Compound  Symmetry  Case  Method  Remark  Result
TiCoAl5  P4/mmm  -  PBEsol+DMFT  -  highest long-lived on-site d-electron moment in the paramagnetic (PM) phase 0.136 μ_B; maximum instantaneous local moment of a d shell 1.658 μ_B; quasiparticle mass enhancement 1.151
ordered FeGa0.5Al0.5  #225  neutral V_Fe defect, 32-atom simulation cell  PBEsol+DMFT  doubtful: the cell, or its vacuum, may be too small for this result  highest long-lived on-site d-electron moment in the paramagnetic (PM) phase 1.460 μ_B; maximum instantaneous local moment of a d shell 2.067 μ_B
V6AlSn  Pm-3  Ge substituting for Al, 1 in 4  PBEsol+DMFT  -  highest long-lived on-site d-electron moment in the paramagnetic (PM) phase 0.427 μ_B; maximum instantaneous local moment of a d shell 1.943 μ_B
Mn3ZnC  #221  -  PBEsol+DMFT  -  highest long-lived on-site d-electron moment in the paramagnetic (PM) phase 1.657 μ_B; maximum instantaneous local moment of a d shell 2.474 μ_B